First-principles data

At the r2SCAN meta-GGA level, a C_N center (site 3 of 4) in Ta5NbN6 (space group Pmm2, No. 25) (1 in 12) shows a lattice constant a of 2.950 Å, a lattice constant b of 8.654 Å, a lattice constant c of 5.112 Å, a mean distance from the doped site to its 6 nearest neighbours of 2.224 Å and a change in volume per atom of 0.486 %.

At the PET-OMat-S+D3(BJ) (machine-learned potential) level, a S_i^{0} center in HfZrS4 (space group P-3m1, No. 164) (36-atom cell, from the pure elements) shows a formation energy of 1.04 eV.

According to DFT-LDA, BaCaGa8 (space group Cmmm, No. 65) has a density of states within about 0.4 eV of the Fermi level of 0.293 states/eV per atom.

At the r2SCAN meta-GGA level, a Pb_S^{0} center (next to 3 Pb) in Pb6Zn2S3Se5 (space group Pm, No. 6) (32-atom cell) shows a net spin moment of the cell of 2.001 μB and a largest spin moment on one atom of 0.361 μB.